{"formula": "N interstitial at the metastable configuration of the coincidence-lattice interface between Al-terminated θ-CuAl2(001) and Ta-terminated WC-type TaN(0001)", "case": "A = 1.08 nm² per solute, coincidence lattice of 3:15 surface meshes, azimuthal rotation 15°, TaN strained by 0.1% and -3.7%", "xc": "DFT (PBEsol)", "remark": "not checked against measurements; an idealized interface, with no sites tried inside the TaN; the clean interface may be only metastable; it's nearly two separate defects in one place; may depend strongly on the coverage", "E_seg,min (bulk interstitial reference in CuAl2, negative = bound) [eV]": -0.55}
{"formula": "interstitial C at the coincidence interface of Al-terminated θ-CuAl2(001) with TiN(001)", "case": "A = 0.72 nm² per solute, coincidence lattice of 1:4 surface meshes, azimuthal rotation 0°, TiN strained by 0.3% and 0.3%", "xc": "RPBE", "remark": "not checked against measurements; an idealized interface, with no sites tried inside the TiN", "E_seg,min (bulk interstitial reference in CuAl2, negative = bound) [eV]": -0.08}